crystal & system & theory & remark & thermochemical threshold at 0 K [eV] \\
\hline
the gas-phase dissociative electron attachment e⁻ + C2H5F → CH3CHF⁻ + H & parent molecule: fluoroethane & r2SCAN-D4//ωB97X-D3(BJ) & not checked against measurements & 4.08 \\
the gas-phase ion-pair formation e⁻ + Al(OMe) → Al⁺ + OCH3⁻ + e⁻ & - & B2GP-PLYP-D3(BJ)//ωB97X-D3(BJ) & not checked against measurements & 9.43 \\